| formula | symmetry | theory | resistivity times mean free path along worst axis [×10⁻¹⁶ Ω m²] |
|---|---|---|---|
| Sc2ZnAl3 | Fmmm, #69 | DFT (r2SCAN) | 17.3 |
| CaInTe2 | P4/mmm | r2SCAN+rVV10 | 28.9 |
| Ba3Ag2PuO9 | P-3m1 | DFT (r2SCAN) | 524 |
| Zr5FeRh2 | Pbam | DFT (r2SCAN) | 31.3 |